We ran MS0 on the (010) surface of SrV2O6 (strontium metavanadate) [C2/m] (5.4 Å film) (remark: doubtful: it includes the strain energy of another functional's geometry) and found that its surface energy per unit area is 0.6 J m⁻². When Fe substituting for Ge in A15 Mo3Ge [Pm-3n] (1 in 8) is calculated with PBEsol, the D(E) averaged from about 0.4 eV below to about 0.4 eV above EF is 0.566 states/eV per atom, the spin polarisation near the Fermi level is -11.40 % and the highest spin moment of any atom is 2.215 μB.